rhombohedral RhMg7 (space group No. 166)
functional: r2SCAN
electrons per atom (filled shells, Rh 4d): 9.0
band centre from the Fermi level (filled shells, Rh 4d): -1.93 eV

Rh2Pt6Zn (space group P42/mnm)
functional: r2SCAN
electrons per atom (filled shells, Rh 4d): 8.3
band centre from the Fermi level (filled shells, Rh 4d): -2.50 eV
electrons per atom (filled shells, Pt 5d): 8.9
band centre from the Fermi level (filled shells, Pt 5d): -3.48 eV
electrons per atom (filled shells, Zn 3d): 10
band centre from the Fermi level (filled shells, Zn 3d): -7.07 eV

tetragonal Ir2CaSrSi2 (space group No. 99)
functional: r2SCAN
electrons per atom (filled shells, Ir 5d): 8.2
band centre from the Fermi level (filled shells, Ir 5d): -3.54 eV
electrons per atom (filled shells, Si 3p): 3.2
band centre from the Fermi level (filled shells, Si 3p): -3.60 eV

monoclinic Ni4Zr2HfAs4 (space group No. 6)
functional: r2SCAN
electrons per atom (filled shells, As 4s): 1.5
band centre from the Fermi level (filled shells, As 4s): -12.26 eV
electrons per atom (filled shells, As 4p): 3.8
band centre from the Fermi level (filled shells, As 4p): -4.46 eV

orthorhombic PtNiCoHf (space group No. 47)
functional: r2SCAN
electrons per atom (filled shells, Pt 5d): 8.9
band centre from the Fermi level (filled shells, Pt 5d): -4.41 eV

monoclinic Sn3Rh4Te (space group No. 6)
functional: r2SCAN
electrons per atom (filled shells, Te 5s): 1.7
band centre from the Fermi level (filled shells, Te 5s): -12.72 eV
electrons per atom (filled shells, Te 5p): 3.8
band centre from the Fermi level (filled shells, Te 5p): -4.82 eV

monoclinic AgPt3P (space group No. 12)
functional: r2SCAN
electrons per atom (filled shells, Pt 5d): 8.9
band centre from the Fermi level (filled shells, Pt 5d): -3.60 eV
electrons per atom (filled shells, Ag 4d): 9.9
band centre from the Fermi level (filled shells, Ag 4d): -4.20 eV
electrons per atom (filled shells, P 3p): 3.4
band centre from the Fermi level (filled shells, P 3p): -6.33 eV

tetragonal Ga2MgS4 (space group No. 82)
functional: r2SCAN
electrons per atom (filled shells, Ga 4s): 0.9
band centre from the valence band top (filled shells, Ga 4s): -7.18 eV
electrons per atom (filled shells, Ga 4p): 1.7
electrons per atom (filled shells, S 3p): 4.8
band centre from the valence band top (filled shells, S 3p): -1.88 eV

orthorhombic PtYbSi (space group No. 62)
functional: r2SCAN
electrons per atom (filled shells, Yb 5d): 2.0
band centre from the Fermi level (filled shells, Yb 5d): -3.86 eV
electrons per atom (filled shells, Yb 4f): 13.6
band centre from the Fermi level (filled shells, Yb 4f): -0.35 eV
electrons per atom (filled shells, Pt 5d): 8.9
band centre from the Fermi level (filled shells, Pt 5d): -3.98 eV

Y4MgGe4 (space group Pnma)
functional: r2SCAN
electrons per atom (filled shells, Y 4d): 2.1
band centre from the Fermi level (filled shells, Y 4d): -2.44 eV
electrons per atom (filled shells, Ge 4s): 1.4
band centre from the Fermi level (filled shells, Ge 4s): -8.81 eV
electrons per atom (filled shells, Ge 4p): 3.2
band centre from the Fermi level (filled shells, Ge 4p): -2.66 eV

orthorhombic CaNaCs2Br5 (space group No. 36)
functional: r2SCAN+rVV10
electrons per atom (filled shells, Cs 5p): 6.0
band centre from the valence band top (filled shells, Cs 5p): -6.37 eV
electrons per atom (filled shells, Br 4p): 5.8
band centre from the valence band top (filled shells, Br 4p): -0.96 eV

tetragonal SnCrGaO6 (space group No. 102)
functional: r2SCAN+U
electrons per atom (filled shells, Sn 5s): 0.6
band centre from the Fermi level (filled shells, Sn 5s): -6.91 eV
electrons per atom (filled shells, Sn 5p): 0.8
band centre from the Fermi level (filled shells, Sn 5p): -4.47 eV
electrons per atom (filled shells, O 2p): 4.9
band centre from the Fermi level (filled shells, O 2p): -3.03 eV

Nb4PTe4 (space group Pbam)
functional: r2SCAN+rVV10
electrons per atom (filled shells, Te 5p): 4.2
band centre from the Fermi level (filled shells, Te 5p): -3.10 eV

ScAu5 (space group C2/m)
functional: r2SCAN
electrons per atom (filled shells, Sc 3d): 1.8
band centre from the Fermi level (filled shells, Sc 3d): -3.10 eV
electrons per atom (filled shells, Au 5d): 9.7
band centre from the Fermi level (filled shells, Au 5d): -4.66 eV

hexagonal VAlLa3Se7 (space group No. 173)
functional: r2SCAN+rVV10
electrons per atom (filled shells, Se 4p): 4.6
band centre from the valence band top (filled shells, Se 4p): -2.81 eV

Sc2Hf3Si4 (space group P21/c)
functional: r2SCAN
electrons per atom (filled shells, Sc 3d): 1.9
band centre from the Fermi level (filled shells, Sc 3d): -1.68 eV
electrons per atom (filled shells, Hf 5d): 3.3
band centre from the Fermi level (filled shells, Hf 5d): -2.19 eV
electrons per atom (filled shells, Si 3p): 3.1
band centre from the Fermi level (filled shells, Si 3p): -2.95 eV

tetragonal Pd9Mn2Te (space group No. 123)
functional: r2SCAN
electrons per atom (filled shells, Te 5p): 3.8
band centre from the Fermi level (filled shells, Te 5p): -5.39 eV

Sr2ZnTe3 (space group Pnma)
functional: r2SCAN+rVV10
electrons per atom (filled shells, Zn 3d): 10
band centre from the valence band top (filled shells, Zn 3d): -6.87 eV
electrons per atom (filled shells, Te 5s): 1.9
band centre from the valence band top (filled shells, Te 5s): -10.40 eV
electrons per atom (filled shells, Te 5p): 5.3
band centre from the valence band top (filled shells, Te 5p): -1.76 eV

triclinic C12H30Cl2N2NiO6 (space group No. 2)
functional: r2SCAN+rVV10
electrons per atom (filled shells, C 2p): 2.8
band centre from the valence band top (filled shells, C 2p): -5.90 eV
electrons per atom (filled shells, O 2p): 4.7
band centre from the valence band top (filled shells, O 2p): -4.95 eV
electrons per atom (filled shells, Cl 3p): 5.6
band centre from the valence band top (filled shells, Cl 3p): -1.92 eV

AuSbTe (space group P21/c)
functional: r2SCAN+rVV10
electrons per atom (filled shells, Te 5s): 1.9
band centre from the Fermi level (filled shells, Te 5s): -11.61 eV
electrons per atom (filled shells, Te 5p): 4.3
band centre from the Fermi level (filled shells, Te 5p): -3.12 eV

Sr2PdPt3As4 (space group P-4m2)
functional: r2SCAN
electrons per atom (filled shells, As 4p): 3.7
band centre from the Fermi level (filled shells, As 4p): -4.02 eV

orthorhombic AlRhNi8La2 (space group No. 65)
functional: r2SCAN
electrons per atom (filled shells, La 5d): 2.5
band centre from the Fermi level (filled shells, La 5d): -2.79 eV
electrons per atom (filled shells, La 4f): 0.2
band centre from the Fermi level (filled shells, La 4f): -1.80 eV
electrons per atom (filled shells, Ni 3d): 8.8
band centre from the Fermi level (filled shells, Ni 3d): -1.78 eV

tetragonal CuPd4As2 (space group No. 123)
functional: r2SCAN
electrons per atom (filled shells, Pd 4d): 9.2
band centre from the Fermi level (filled shells, Pd 4d): -3.25 eV
electrons per atom (filled shells, Cu 3d): 9.8
band centre from the Fermi level (filled shells, Cu 3d): -2.64 eV
electrons per atom (filled shells, As 4s): 1.7
band centre from the Fermi level (filled shells, As 4s): -11.69 eV

tetragonal Ru2MgLa2Sr4O12 (space group No. 129)
functional: r2SCAN
electrons per atom (filled shells, O 2p): 5.1
band centre from the Fermi level (filled shells, O 2p): -3.34 eV